First-principles data

When the aqueous cleavage of the Si-O bond of Si(OSiH3)(CH3)2-OSiH3 (a cluster model of a low-k organosilicate) by HF with H3PO4 (3 further explicit waters, etchant at 1 mol/L, its parts already together, associative path) is calculated with PBE0-D3(BJ)/SMD//B3LYP-D4 (remark: this method missed its lab check; the change with temperature is unreliable), the log10 of the pseudo-first-order Eyring rate constant per bond in s⁻¹ at 80 °C and 1 mol/L preassociated etchant is -1.9 and the log10 of the pseudo-first-order Eyring rate constant per bond in s⁻¹ at 160 °C and 1 mol/L preassociated etchant is -1.1.